First-principles data

r2SCAN meta-GGA gives MgZn8 in I4/mmm a shortest Zn–Zn bond length of 2.67 angstrom and a dNN(Mg–Zn) of 2.80 angstrom.
r²SCAN+rVV10 predicts that BaZrSe₃ (barium zirconium selenide) in C222₁, orthorhombic has a dNN(Zr–Se) of 2.59 angstrom and a dNN(Ba–Se) of 3.56 angstrom.
r²SCAN+rVV10 gives C₁₂H₁₄Cu₃N₁₆O₆ in P-1, triclinic a dNN(Cu–N) of 1.97 angstrom.
r2SCAN meta-GGA predicts that Au₄InSn₃ in P2/c, monoclinic has a dNN(Au–In) of 2.84 angstrom and a dNN(Au–Sn) of 2.84 angstrom.
r²SCAN+U predicts that Y₂NiTiO₆ in R3, rhombohedral has a dNN(Ti–O) of 1.92 angstrom, a dNN(Ni–O) of 2.04 angstrom and a dNN(Y–O) of 2.21 angstrom.
r2SCAN meta-GGA predicts that Ca₆InGa₂ in Immm, orthorhombic has a shortest Ga–Ga bond length of 2.55 angstrom, a dNN(Ca–Ga) of 3.08 angstrom, a dNN(In–Ga) of 3.25 angstrom and a dNN(Ca–In) of 3.36 angstrom.
r2SCAN meta-GGA gives MoMnRuAl in F-43m, cubic a dNN(Mn–Al) of 2.64 angstrom, a dNN(Mo–Mn) of 2.64 angstrom and a dNN(Mo–Ru) of 2.64 angstrom.
r2SCAN meta-GGA gives Sc₁₂AgAl₃ in P4/mmm, tetragonal a dNN(Sc–Al) of 3.12 angstrom, a shortest Sc–Sc bond length of 3.12 angstrom and a dNN(Sc–Ag) of 3.13 angstrom.